{"formula": "(110)-oriented PdPtCa2 surface", "sg": "Fm-3m", "case": "7.3 Å film", "xc": "r2SCAN+SOC", "work function φ [eV]": 3.3}
{"formula": "Co2NbTe3", "sg": "P21/m", "case": "freestanding sheet, 1 layer", "xc": "HSEsol", "remark": "doubtful", "work function φ [eV]": 4.5}
{"formula": "(110)-oriented Al2ZnSc3 surface", "sg": "P4/mmm", "case": "9.3 Å film", "xc": "HISS", "work function φ [eV]": 3.8}
{"formula": "(100)-oriented RuTi2B2 surface", "sg": "P4/mbm", "case": "8.7 Å film", "xc": "HISS", "work function φ [eV]": 3.8}
{"formula": "Zr4NbPd3", "sg": "P4/mmm", "case": "(110) surface, 7.2 Å film", "xc": "HSEsol", "work function φ [eV]": 4.0}
{"formula": "(0001)-oriented CuAg8 surface", "sg": "R-3", "case": "20.8 Å film", "xc": "r2SCAN+SOC", "work function φ [eV]": 4.3}
{"formula": "(11-20)-oriented Sn3Ag2Au3 surface", "sg": "P63/mcm", "case": "8.2 Å film", "xc": "GGA-PBEsol", "remark": "doubtful: the cells may differ in a second way, such as a distortion that only some of them made, so their differences needn't come from the stated change", "work function φ [eV]": 4.6}
{"formula": "(010)-oriented Ni3PtSi4 surface", "sg": "P21/m", "case": "8.5 Å film", "xc": "r2SCAN-L", "work function φ [eV]": 4.7}
{"formula": "(10-11)-oriented Sn4Ti6Y surface", "sg": "R-3m", "case": "4.8 Å film", "xc": "GGA-PBEsol", "work function φ [eV]": 4.0}
{"formula": "(10-10)-oriented PdScP surface", "sg": "P-62m", "case": "11.3 Å film", "xc": "HISS", "work function φ [eV]": 2.6}
{"formula": "(110)-oriented AgY2Mg surface", "sg": "P4/mmm", "case": "7.8 Å film", "xc": "r2SCAN+SOC", "work function φ [eV]": 3.5}
{"formula": "Co2Fe2Ge", "case": "thin (0001)-oriented layer, about 12 Å thick (on the ordered crystal's own axes)", "xc": "PBEsol+SOC", "work function φ [eV]": 4.2}
{"formula": "(100)-oriented ZnNi2ScY surface", "sg": "Imm2", "case": "10.3 Å film", "xc": "r²SCAN", "work function φ [eV]": 3.6}
{"formula": "rock-salt CrN", "sg": "Fm-3m", "case": "(001) surface, 18.2 Å film", "xc": "PBEsol+SOC", "remark": "not the ground state", "work function φ [eV]": 3.7}
{"formula": "Sn2SbSe4", "sg": "Fdd2", "case": "(100) surface, 10.4 Å film", "xc": "rMS-RPBEl", "work function φ [eV]": 5.0}
{"formula": "(100)-oriented FeHfGe surface", "sg": "I4/mmm", "case": "5.6 Å film", "xc": "GGA-PBEsol", "work function φ [eV]": 4.4}
{"formula": "CoAuIn2Sb2", "case": "thin (11-20)-oriented layer, about 9 Å thick (on the ordered crystal's own axes)", "xc": "rev-vdW-DF2", "work function φ [eV]": 4.6}
{"formula": "RuI3", "sg": "R-3", "case": "freestanding sheet, 2 layers", "xc": "TM", "work function φ [eV]": 5.4}
{"formula": "(110)-oriented Zn2Hf3 surface", "sg": "P4/mmm", "case": "9.1 Å film", "xc": "MVS", "work function φ [eV]": 4.3}
{"formula": "(11-20)-oriented Ti2Zr2CN3 surface", "sg": "R3m", "case": "4.7 Å film", "xc": "r²SCAN", "work function φ [eV]": 3.1}
{"formula": "(110)-oriented AlAg2Pd2 surface", "sg": "I4/mmm", "case": "8.2 Å film", "xc": "MS0", "work function φ [eV]": 4.5}
{"formula": "HfGeTe", "case": "thin (100)-oriented layer, about 10 Å thick", "xc": "DFT-LDA", "work function φ [eV]": 4.6}
{"formula": "(10-10)-oriented InMgCa surface", "sg": "P-62m", "case": "6.9 Å film", "xc": "r²SCAN", "work function φ [eV]": 3.0}
{"formula": "(100)-oriented PdTa8 surface", "sg": "I4/mmm", "case": "19.3 Å film", "xc": "GGA-PBEsol", "work function φ [eV]": 4.1}